DFT results

With B2GP-PLYP-D3(BJ)//ωB97X-D3(BJ), we obtain for the gas-phase dissociative electron attachment e⁻ + Mo(O)Et → MoEt⁻ + O (remark: not checked against measurements; spin-contaminated) a thermodynamic threshold (T = 0 K) of 5.84 eV.
Calculations on the gas-phase reaction GaEt3(thf) → GaEt3 + THF (thf: tetrahydrofuran) with a collision-limit estimate on ωB97M-V//PBE0-D3(BJ) (remark: not checked against measurements) yield a log₁₀ of the upper-bound high-pressure-limit rate coefficient in s⁻¹ at 200 °C of 11.8 and a log₁₀ of the upper-bound high-pressure-limit rate coefficient in s⁻¹ at 300 °C of 12.9.
Calculations on a regular Ge-Ge bond near the nitrided GeO₂/Ge(001) interface (1.1 Å into the Ge from interface 2, total charge 0, reaction: among the atoms of Ge-Ge + H2O, a step that breaks Ge-Ge and O-H and forms Ge-H and Ge-H) with HSE06 (remark: one path at one site in one model; a more direct path may be much lower; not checked against measurements) yield an activation barrier in the forward direction of 2.25 eV and an activation energy of the reverse reaction of 1.20 eV.
With r²SCAN+rVV10, we obtain for a cluster of 5 copper atoms on the tungsten (110) surface with half a monolayer of oxygen ordered (2×1) in threefold hollow sites (energetically preferred flat adsorption geometry) a minimum Cu–Cu distance within the cluster of 2.32 Å, a shortest interatomic distance to O in the surface of 1.97 Å, a net Bader charge of the cluster of 0.45 e, a sum of the Hirshfeld spin moments of the cluster atoms of 0.0 Bohr magnetons and a binding energy of the cluster to the surface, relative to the free cluster in the same frozen geometry (positive if bound) of 7.89 eV.
Calculations on an O atom (bonded to 3 In; 3.30 Å from the defect) at an O vacancy (charge +2; the missing O was bonded to 4 In; nearest metals In at 2.2 Å, In at 2.5 Å, In at 2.9 Å, In at 3.0 Å and In at 3.6 Å) in In₂O₃ in the amorphous phase with r²SCAN (remark: not checked against measurements; a learned potential made the glass; without the cell's charged background, about 0.2 eV higher per unit of positive charge; with the core hole its sign may differ) yield an initial-state contribution to the O 1s binding energy shift from the average over O atoms in the defect-free film of -0.40 eV and an initial-state O 1s core-level binding energy shift relative to the same atom in the defect-free structure of 0.09 eV.
Calculations on polar orthorhombic (Pca21) ZrO2 with Si on 6.25% of the cation sites ((001) film at -1% biaxial strain, one quasi-random Zr30Si2O64 cell, uniform polarization reversal with the polar and spacer layers swapping roles) with r²SCAN+rVV10 yield a mean anion displacement between the two polarization states, relative to the cations of 0.450 Å and an effective anion charge averaged over the switching path of -1.99 e.
Calculations on Cl substituting for Ti at the (131) twin boundary in C54 TiSi₂ (1.37 solute atoms nm⁻², cell setting with a shortest and c longest) with r²SCAN (remark: not checked against measurements) yield a segregation energy relative to the equivalent site in bulk TiSi₂ (negative if bound), most stable site of -1.24 eV.
With HSE06, we obtain for B on Mg's site in MgAl2O4 spinel [Fd-3m] a B–O nearest-neighbour bond length for charge +1 of 1.41 Å, an off-center displacement of B (charge state +1) of 0.60 Å, a B–O nearest-neighbour bond length for charge 0 of 1.53 Å, an off-center displacement of B (charge state 0) of 0.92 Å, a B–O nearest-neighbour bond length for charge -1 of 1.50 Å and an off-center displacement of B (charge state -1) of 1.14 Å.
Calculations on H₂O₂ on the 0.25 ML fcc-O (2×2) precovered Ir(111) surface (non-dissociative adsorption, θ = 0.98 nm⁻²) with RPBE (remark: not checked against measurements; at best metastable, as a reacted form is lower in r2SCAN+rVV10) yield an adsorption energy (negative if bound) of -0.21 eV.
With optB88-vdW//r²SCAN+rVV10, we obtain for the reaction MoO2Cl2 → MoO2Cl* + Cl* on pristine TiN(100) (supercell area of 1.16 nm²) (remark: r2SCAN+rVV10 missed its lab check on barriers) a ΔE‡ (from the adsorbed state) of 0.88 eV and a TS energy relative to separated reactants of -3.48 eV.
Calculations on the gas-phase dissociative electron attachment e⁻ + Ru(allyl)2(cod) → Ru(allyl)(cod) + allyl⁻ (cod: 1,5-cyclooctadiene) with PBE0-D3(BJ)//ωB97X-D3(BJ) (remark: not checked against measurements) yield a thermodynamic threshold (T = 0 K) of 1.87 eV.
Calculations on the reaction of SiF₂(CH₂SiH₃)₂ with H₂O in water to give SiH₃(CH₃) and SiF₂(OH)(CH₂SiH₃) (1 mol dm⁻³ in pure water, undissociated forms, no explicit solvent) with ωB97M-V/C-PCM//B3LYP-D4 (remark: checked against only a few measurements) yield a free-energy change ΔG from reactants to products at 25 °C of -100.7 kJ mol⁻¹.
Calculations on the dissociation of SiH₃N(C(CH₃)(NCH₃))(CH₃)* into Me-amd* and SiH₃* on Ru/Si-terminated RuSi(110) (CsCl structure) (Me-amd: N,N'-dimethylacetamidinate) with harmonic transition-state theory on optB88-vdW//rev-vdW-DF2 (remark: the same calculation in rev-vdW-DF2 missed its lab check on barriers; it probably has a faster way to split) yield a 200 °C forward rate constant, log10(k/s⁻¹) of 4.7, a 300 °C forward rate constant, log10(k/s⁻¹) of 6.1, a 400 °C forward rate constant, log10(k/s⁻¹) of 7.0, a log10 of the reverse rate constant in s⁻¹ at 300 °C, per site at unit coverages of 4.9 and a log10 of the fraction of gas-phase collisions with the surface that lead to reaction at 300 °C of 0.0.
Calculations on gaseous WCl5(PMe3)⁺ (singlet, cation of: pentachloro(trimethylphosphine)tungsten) with ωB97X-D3(BJ) yield a zero-point energy of 3.375 eV.
With r²SCAN, we obtain for a free-standing [100] NW (diameter 1.21 nm) of NbP [I4₁md] (wire stoichiometry Nb₁₂P₁₂, 24 atoms in the 1D unit cell, temperature 300 K, axial current flow) (remark: not checked against measurements; magnetic here, unlike the bulk, perhaps spuriously) a ballistic conductance of 5.94 G₀, a ballistic Landauer conductance per cross-sectional area G/A of 0.399 ×10¹⁵ S/m², a ballistic conductance per unit area relative to bulk of 6.61, a CRTA conductivity divided by the bulk value at identical τ of 4.13 and a relative contribution of the majority spin channel to the total ballistic conductance of 60 %.
With r²SCAN+rVV10, we obtain for the antipolar Pbca phase of Hf₀.₅Zr₀.₅O₂ with 37.5% Ce substitution on the cation sublattice (no applied stress, one SQS realization with cell contents Ce₁₂Hf₁₀Zr₁₀O₆₄) an effective CN of Ce of 7.0, a mean bond length of cerium atoms of 2.290 Å, an effective CN of Hf of 6.8, a mean bond length of hafnium atoms of 2.150 Å, an effective CN of Zr of 6.7 and a mean bond length of zirconium atoms of 2.159 Å.
Calculations on the reaction H2* + Br* → HBr* + H* on Mo(110) with RPBE//rev-vdW-DF2 (remark: not checked against measurements) yield an energy change of the surface reaction, each species adsorbed on its own of 1.53 eV.
Calculations on copper at an interstitial site (Cuᵢ) in BN [F4̄3m] (q = -1) with r²SCAN yield an on-site IFC of Cu (softest axis) of 22.1 eV/Å², a Cu self-force constant in the principal direction of intermediate stiffness of 24.3 eV/Å² and a maximum principal value of the onsite force-constant tensor Φii of the copper atom of 43.5 eV/Å².
With r²SCAN+SOC + Boltzmann transport with a constant relaxation time, we obtain for ZrB₁₂ [Fm3̄m] (r²SCAN geometry) (remark: the same calculation in r2SCAN missed its lab check on Hall coefficients for a constant mean free path) a weak-field ordinary Hall coefficient at 295 K of -2.43 ×10⁻¹⁰ m³/C.
With r²SCAN + Landauer transport, we obtain for the CsCl-type NiAl(110) / about 10 Å of melt-quenched Ti3SiN4 / CsCl-type NiAl(110) junction (ground state among 3 small samples only, first-named layer at the bottom, close-packed rows parallel across the stack) (remark: this method missed its lab check on sharp joins of pure metals; a learned potential made the glass; it has moments that may be an artifact) a spin-up RA product of 10.9 fΩ m² and a specific resistance for spin-down electrons of 11.3 fΩ m².
Calculations on anatase TiO2 ((101) film at +1% biaxial strain, space group C2/m, the ideal anatase cell's axes, single domain at 0 K and fixed strain) with GGA-PBEsol (remark: the same calculation in r2SCAN+rVV10 missed its lab check) yield an out-of-plane εr between E = −1 and +1 MV/cm of 53.2, an induced OOP polarization at a bias field of 1 MV/cm of 4.62 μC/cm² and an out-of-plane energy storage density at 1 MV/cm of 2.31 J/cm³.
With r²SCAN, we obtain for polar orthorhombic (Pca21) ZrO2 with La on 3.12% of the cation sites, Y on 3.12% of the cation sites and compensating vacancies on 1.56% of the O sites (stress-free, one quasi-random Zr30LaYO63 cell, uniform polarization reversal through the tetragonal structure) (remark: the same calculation in r2SCAN+rVV10 missed its lab check; real films switch at far lower fields) an intrinsic coercive field from the maximum slope of the switching path, forward of 7.9 MV/cm and an Ec,int from the path's maximum slope, backward direction of 4.1 MV/cm.
Calculations on the isolated neutral Ge–In diatomic system (lowest electronic state found, unrestricted calculation) with scalar-relativistic r²SCAN (remark: the basis may hold a barely bound electron too tightly) yield a net unpaired electron count at an internuclear distance of 0.45 Å of 1.
With r²SCAN+rVV10//rev-vdW-DF2, we obtain for the reaction SiH3F* → SiH3* + F* on Si-terminated tetragonal WSi2(112) (remark: the same calculation in rev-vdW-DF2 missed its lab check) an ETS − EIS, with the adsorbed reactant as initial state of 0.60 eV and a transition-state energy relative to the gas-phase reactant of 0.31 eV.
Calculations on the reaction HfCp2Me2 → C12H15Hf* + H* (by C-H scission; HfCp2Me2 = bis(cyclopentadienyl)dimethylhafnium) at a full inhibitor layer of pyridine (bound by pyridine → pyridine*; 2.5 per nm²) on pristine Ru(0001) (1.57 nm² slab cell, gas phase at 10 Pa) with transition-state theory on rev-vdW-DF2//r²SCAN+rVV10 (remark: not checked against measurements; assumes that the H is carried off; the inhibitors move aside, over an unknown barrier; with estimated vibrations) yield a log₁₀ of the net reaction rate per surface site (s⁻¹) at 150 °C, side reactions ignored of -13.8, a log₁₀ of the net reaction rate per surface site (s⁻¹) at 250 °C, side reactions ignored of -11.9 and a log₁₀ of the net reaction rate per surface site (s⁻¹) at 350 °C, side reactions ignored of -10.5.
Calculations on the binding of Cl⁻ to [GeCl₅(H₂O)]⁻ in water to give [GeCl₆]²⁻ and H₂O with ωB97M-V/SMD//B3LYP-D4 with no outer waters (remark: this method missed its lab check; the method's mean absolute error on like measurements is 8.1 log units) yield a log10 of the association constant at 25 °C of 2.0 and a ΔrG⦵(25 °C) of -11.5 kJ mol⁻¹.
With HSE06, we obtain for Mg on Al's site next to interstitial H in alpha-Al2O3 [R-3c] (charge -1, spin 1/2, about C3 symmetry, nucleus: Al with 6 O at 1.86 to 1.98 Å, 2.77 Å from the atom with the most spin, mean of 3 alike) (remark: this charge is never the stable one; the isotropic part lacks core polarization) a ²⁷Al isotropic hyperfine coupling constant of -2.68 MHz and a ²⁷Al dipolar hyperfine coupling b (A∥ = a_iso + 2b) of 0.71 MHz.
With r²SCAN+rVV10, we obtain for an inhibitor layer of butanethiol (bound by BuSH + NH2* → C4H9S* + NH3) on amorphous Si2N2O with 1.7 NH2, 3.4 OH and 3.4 NH per nm² (1.18 nm² cell) (remark: this method missed its lab check on layers' densities and losses; one patch of a glass that a learned potential made; the slab has a lower form; this layer may not form) a ΔE_rxn per added molecule, 0 → 0.8 nm⁻² of -0.38 eV.
Calculations on interstitial Ti in alpha-Si3N4 [P31c] with HSE06 (remark: a lower state may be missing; this method missed its lab check on levels) yield a PL FWHM (300 K, hole capture, initial charge +1) of 0.57 eV.
Calculations on Mo on Pt's site in free-standing monolayer 1T-PtSe2 with r²SCAN+rVV10 (remark: not checked against measurements) yield a formation energy when neutral (from bcc Mo and fcc Pt) of 0.62 eV.
With r²SCAN, we obtain for the Σ5 (001) twist grain boundary in fluorite CoSi2 (remark: not checked against measurements; may include another fault beside the boundary; a lower structure may exist) an ideal fracture energy referenced to plain, relaxed crystal surfaces of 3.90 J m⁻².
With r²SCAN + dilute-defect thermodynamics, we obtain for Cu3Al [Pmmn] (0.2 at.% excess Al, with the a axis shorter than b) (remark: this method missed its lab check on diffusion in compounds; a lower path may exist) an Arrhenius activation energy of Dc for the Al antisite-vacancy pair at 300 °C, including defect formation and migration of 1.81 eV, an Arrhenius activation energy of Dc for the Cu antisite-vacancy pair at 300 °C, including defect formation and migration of 3.34 eV and an effective diffusion activation energy parallel to c at 300 °C, divacancy mechanism, including formation and migration terms of 3.58 eV.